DFT results

Formula	Space group	System	Method	Remark	Result
3R-NbSe2	No. 160	freestanding sheet, 3 layers	r2SCAN meta-GGA	-	N(E) within ~0.2 eV of EF 0.845 states/eV per atom
intermetallic RuNiAl2	No. 123	(110) face, 8.4 Å film	DFT-LDA	-	N(E) within ~0.2 eV of EF 0.539 states/eV per atom
hcp Ag	-	-	WC	-	N(E) within ~0.2 eV of EF 0.288 states/eV per atom; mean magnitude of the group velocity on the Fermi surface 13.03 10⁵ m/s
L12 Cu3Pd	No. 221	(111) face, 6.4 Å film	PW91	doubtful	N(E) within ~0.2 eV of EF 0.357 states/eV per atom
Cr2In	I4/mmm	(110) surface, 8.5 Å film	DFT-LDA	-	N(E) within ~0.2 eV of EF 0.753 states/eV per atom
MnAlGe	-	(001) film, about 12 Å thick	GGA-PBE	-	N(E) within ~0.2 eV of EF 0.486 states/eV per atom; spin polarization near the Fermi level 7.17 %; max. atomic spin moment ms 2.045 Bohr magnetons
NbMoB4 (niobium molybdenum boride)	No. 191	-	GGA-PBE	-	N(E) within ~0.2 eV of EF 0.395 states/eV per atom
Li2PtSb (lithium platinum antimonide)	No. 216	(110) face, 13.5 Å film	r2SCAN meta-GGA	-	N(E) within ~0.2 eV of EF 0.327 states/eV per atom